Computed values

Compound & Symmetry & Case & Method & Remark & Result \\
\hline
YZn3N3 & P63/mmc & - & HSE06 + SOC & - & a-axis Seebeck coefficient αa (undoped, T = 900 K) -486 μV K⁻¹; intrinsic Seebeck coefficient along the c axis at 900 K -1013 μV K⁻¹ \\
AlCrIr2 & No. 123 & - & r2SCAN meta-GGA & - & Vzz(Ir) 18.1 ×10²¹ V/m²; asymmetry parameter η of the Ir EFG tensor 0.00; Ir quadrupolar coupling constant CQ (absolute value) 357 MHz; highest ν_NQR(Ir) 179 MHz \\
CoLiAs & No. 129 & - & r2SCAN meta-GGA & The state that began with all its spins parallel has moments of quite other sizes, and lies 9.1 meV per spin above this order in r2SCAN, which is far less than in the model. So its spins don't follow the model, and none of these values can be relied on & antiferromagnetic ordering temperature 96 K; mean-field critical temperature 149 K; energy span of the magnon dispersion 154 meV; spin-wave velocity vsw (maximum) 77 km/s \\
NdB3O6 & C2/c & Ge on B's site, site 8f at 0.23 0.43 0.08, in the growth that favours it most & r2SCAN with HSE06 band edges & further charges may be stable & E_f(q = +1, EF = E_VBM) -1.79 eV \\
wurtzite ZnO & - & Re(Zn) & r2SCAN with HSE06 band edges & - & number of singly occupied orbitals in the +4 charge state 1 \\
Ru5V2SiB2 & No. 127 & - & r2SCAN + SOC & - & magnetic anisotropy constant K -0.030 MJ/m³; E_MAE -0.011 meV per magnetic atom \\
Pt4SrSi4 & No. 97 & - & r2SCAN meta-GGA & - & Vzz(Pt) 29.3 ×10²¹ V/m²; asymmetry parameter η of the Pt EFG tensor 0.32 \\
CoV5 & No. 65 & - & r2SCAN meta-GGA & - & Curie-Weiss temperature θCW 74 K; energy span of the magnon dispersion 384 meV \\
Bi2Se2S & No. 160 & Vac(Se), site 3a: 0 0 0.39 & DD-RSH-CAM & further charges may be stable & transition level (+2/0) above Ev 0.90 eV; transition level (+2/0) below Ec 0.13 eV \\
Ag2BaO4 & No. 88 & - & r2SCAN + SOC & The undoped crystal's own electrons and holes change the coefficient by 10 μV/K or more up to 10¹⁹ per cm³ at 900 K, and the second set's often at heavier doping and lower temperature too. Those values hang on the gap, and on giving electrons and holes the same relaxation time. r2SCAN usually makes a gap too narrow. HSE06 gives these bands a gap of 2.45 eV; The holes are so heavy that they may hop rather than move in bands, which the calculation assumes & intrinsic Seebeck coefficient at 600 K with DOS scattering -176 μV K⁻¹ \\
NiSrN & No. 131 & - & r2SCAN meta-GGA & - & elastic shear modulus 48.9 GPa; Young's modulus 126 GPa; Poisson ratio (ν) 0.29; crystal density 5.34 g/cm³; bulk modulus 100 GPa; universal anisotropy factor AU 1.1 \\
AuPd2Ca2 & No. 15 & 197Au Mössbauer spectroscopy & r2SCAN meta-GGA & - & quadrupole splitting (QS) at the Au site -2.13 mm/s; Vzz(Au) -20.0 ×10²¹ V/m²; asymmetry parameter η of the Au EFG tensor 0.08 \\